{"compound": "ZnNiCoZr", "space_group": "F222, #22", "system": "(110) plane strained biaxially by +3%", "method": "r2SCAN", "calculated band gap [eV]": 0.0}
{"compound": "C10H14O4Pt", "space_group": "P-1, #2", "system": "(001) plane strained biaxially by +0.5%", "method": "HSE06", "calculated band gap [eV]": 3.5}
{"compound": "CsGeO6I", "space_group": "P312, #149", "method": "LDA", "calculated band gap [eV]": 2.3}
{"compound": "C22H17N", "space_group": "C2, #5", "system": "4 GPa", "method": "r²SCAN+D3(BJ)-ATM", "remark": "doubtful: the cell isn't fully relaxed", "calculated band gap [eV]": 2.8}
{"compound": "FeOsSrS6", "space_group": "P-31m, #162", "method": "HSE06", "calculated band gap [eV]": 0.0}
{"compound": "Al2SeS", "space_group": "P21/m", "system": "on the lattice of Ga2SeS", "method": "HSE06+D3(BJ)", "calculated band gap [eV]": 1.9}
{"compound": "GaNiMg2O6", "space_group": "R3, #146", "method": "PBEsol+DMFT", "calculated band gap [eV]": 0.0}
{"compound": "Sn4PbSe5", "space_group": "I4/m", "method": "SG4", "calculated band gap [eV]": 0.0}
{"compound": "CuCo2Nb", "space_group": "I4/mmm, #139", "system": "in the unit cell of MoCo2Cu", "method": "r2SCAN", "calculated band gap [eV]": 0.0}
{"compound": "Ni3Mg5O8", "space_group": "R-3m, #166", "system": "up-up-down spin configuration", "method": "HLE16", "calculated band gap [eV]": 1.3}
{"compound": "AlCu2Sr2", "space_group": "R-3m, #166", "system": "(0001) plane strained biaxially by +1.2%", "method": "HSE06", "calculated band gap [eV]": 0.0}
{"compound": "Ni2Au2Co", "space_group": "I4mm, #107", "system": "in the unit cell of CoPd2Ni2", "method": "HSE12", "calculated band gap [eV]": 0.0}